DFT results

Q: What does PET-MAD-S 1.6 (machine-learned potential) give for Ir3Si (space group I4/mcm, no. 140)?
A: The volume is 13.7 Å³/atom.

Q: What does CHGNet 0.3.0 (machine-learned potential) give for C5Ti2WZr2 (space group R-3m, no. 166) (at 12 GPa)?
A: The volume is 10.9 Å³/atom.

Task: estimate the PBEsol result for Ge2RuSn3Y3 (space group P-62m, no. 189).
Answer: volume 21.8 Å³/atom

Task: estimate the PET-OMAD-S (machine-learned potential) result for MgPbSn2Te4 (space group Imma, no. 74) (Imma order with 62% unlike pairs).
Answer: volume 30.5 Å³/atom

Q: What does GAM give for Co2Ge2NiRu (space group P3m1, no. 156) (remark: doubtful)?
A: The volume is 12.0 Å³/atom.

Q: What does r²SCAN+rVV10 give for AuHfIr (space group Cmcm, no. 63)?
A: The volume is 17.5 Å³/atom.

Task: estimate the HSE12s result for CoRu3Si5W (space group P4mm, no. 99) (-1.2% biaxial strain in the (001) plane).
Answer: volume 11.9 Å³/atom

Task: estimate the r2SCAN result for As4Ga3In5Sb4 (space group R3m, no. 160).
Answer: volume 29.6 Å³/atom

Task: estimate the r2SCAN result for In5GaAlP7 (space group R3m).
Answer: volume 24.1 Å³/atom

Q: What does r²SCAN+D3(BJ) give for Nb2SeTe5Zr (space group P3m1, no. 156)?
A: The volume is 27.0 Å³/atom.

Task: estimate the LAK result for AgBaBiSr (space group F-43m, no. 216) (+2% biaxial strain in the (111) plane).
Answer: volume 38.2 Å³/atom

Task: estimate the HSE06 result for NiGeO3 (space group R32).
Answer: volume 9.5 Å³/atom

Q: What does r2SCAN give for Fe6In2SbSn (space group P-6m2, no. 187)?
A: The volume is 17.1 Å³/atom.

Q: What does r2SCAN give for Cr4NbGa3 (space group I4/mmm)?
A: The volume is 14.3 Å³/atom.

Task: estimate the EAM (force field) result for Fe5Pt2 (space group C2/m, no. 12).
Answer: volume 11.6 Å³/atom

Q: What does r2SCAN give for Co4Hf3V (space group P4/mmm, no. 123) (-1% biaxial strain in the (001) plane) (remark: doubtful)?
A: The volume is 14.7 Å³/atom.